DFT results

compound  case  functional  remark  result
W_n cluster (n = 2) adsorbed on a 1T-phase PtSe2 monolayer  most favorable adsorption geometry found, cluster unreacted with the surface  rev-vdW-DF2  the same calculation in r2SCAN+rVV10 missed its lab check; includes a reaction with the surface; rests on an intact structure that is metastable against reacting with the surface; the flat form isn't level  energy gain per atom on clustering of isolated adatoms (positive if clustering is favorable) -3.02 eV; energy to remove one atom from the cluster as an isolated adatom -6.03 eV
clean NiAl(110)  surface Al atom (bonded to 6 Ni and 4 Al, and to C of the adsorbate; level with the adsorbate-free surface's top heavy atom) beside reacted GaMe3 (split into C2H6Ga (on Ni) and CH3 (on Al and Ni)), θ = 1.08 nm⁻²  r2SCAN on r2SCAN+rVV10 geometries  other products may be lower  Q_Bader of Al (ground state) 1.78 e; QTAIM charge of Al in the presence of the core hole, including the hole's charge 0.30 e
Si(CH3)3(OCH(CH2N(CH3)2)(CH3)) adsorbed on Ni(111)  -  r2SCAN+rVV10//rev-vdW-DF2  the same calculation in rev-vdW-DF2 missed its lab check on binding energies  harmonic ΔG_ads at 200 °C, 10 Pa -0.25 eV; harmonic ΔG_ads at 300 °C, 10 Pa 0.05 eV; harmonic ΔG_ads at 400 °C, 10 Pa 0.36 eV
TiSi(210) surface reaction Si3H8* → SiH3SiH2SiH2* + H* (Si-terminated slab, cell edges b < c < a)  -  RPBE//rev-vdW-DF2  not checked against measurements; an adsorbate has partly split  energy change of the surface reaction, each species adsorbed on its own -0.23 eV
amorphous WO3, OH coverage 4.1 nm⁻² (native WOx model)  reaction O-H* + HfCl4 → O-HfCl3* + HCl at a full inhibitor layer of (dimethylamino)trimethylsilane (bound by SiMe3(NMe2) + H* → SiC3H9* + C2H7N; 2.7 per nm²), 1.46 nm² supercell  rev-vdW-DF2//r2SCAN+rVV10  not checked against measurements; one patch of a glass that a learned potential made  overall reaction energy, separated reactants to separated products 1.33 eV
the reaction cyclo[C(CH2CH3)(O)CHCHCHCH]* + O* → cyclo[C(CH2CH3)(O)CHCCHCH]* + OH* on Ir(211)  -  RPBE//rev-vdW-DF2  -  E_act vs. separately adsorbed reactants 2.31 eV
wurtzite AlN with Si on 6.25% of the cation sites and compensating vacancies on 2.08% of the cation sites  stress-free, one quasi-random Al44Si3N48 cell  LDA  not checked against measurements  cell length a 3.080 Å; cell length c 4.938 Å
the gas-phase dissociative electron attachment e⁻ + TeMe(CF3) → Te(CF3)⁻ + CH3  -  B2GP-PLYP-D3(BJ)//ωB97X-D3(BJ)  not checked against measurements  reaction threshold energy from thermochemistry at 0 K -0.29 eV
rutile TiO2  (110) film strained 50% of the way to the lattice of SnO2, space group Ima2, the ideal rutile cell's axes a ≤ b, single domain at 0 K and fixed strain  LDA  the same calculation in r2SCAN+rVV10 missed its lab check; the cell is polar, so this may be a frozen ferroelectric's response; its symmetry isn't settled; undoped rutile TiO2 comes out much too soft  lowest principal value of the static dielectric constant κ 64.9; principal static dielectric constant ε2 (ε1 ≤ ε2 ≤ ε3) 231; static relative permittivity εr (maximum principal value) 243
H/Si(111) at a coverage of one H on every top-layer Si atom  etch step (*Si)SiH2Cl + HCl(g) → *SiH + SiH2Cl2(g) (HCl breaking the last Si-Si back bond), 1.15 nm² surface cell  HSE06-D3(BJ)//r2SCAN+rVV10  its k-points omit Γ, so the gap may be too wide  theoretical band gap of the thin slab before the reaction step, including surface states 1.85 eV; highest occupied level of the slab relative to the vacuum level before reaction -5.50 eV; E_LUMO (slab, before reaction, vs. vacuum) -3.65 eV; theoretical thin-slab bandgap (transition state, surface states included) 1.86 eV; theoretical Eg (thin slab with surface states, after the step, any gaseous product desorbed) 1.85 eV; E_HOMO − E_vac of the slab (after the step, any gaseous product desorbed) -5.27 eV
amorphous In-Ga-Zn oxide (In:Ga:Zn = 2:1:3)  In atom (neighbours O at 2.05, 2.14, 2.20, 2.21 and 2.32 Å; nearest metal Zn at 3.02 Å; 2.32 Å from the defect) at an O vacancy (charge +1; the missing O was bonded to 1 In, 1 Ga and 1 Zn; nearest metals Ga at 2.0 Å, Zn at 2.2 Å, In at 2.3 Å, In at 2.9 Å and Zn at 3.2 Å)  HSE06 on r2SCAN geometries  a learned potential made the glass; this form is never the stable one in HSE06  s-orbital spin population in the atom's PAW sphere 0.007 electrons; p component of the local spin magnetization in the PAW sphere 0.005 electrons; d-projected spin population within the atomic PAW sphere 0.003 electrons
CH3C(C)CH2 adsorbed on Mo(110)  -  r2SCAN+rVV10//rev-vdW-DF2  the same calculation in rev-vdW-DF2 missed its lab check  reaction energy of formation from gaseous CH4 and gaseous H2 2.60 eV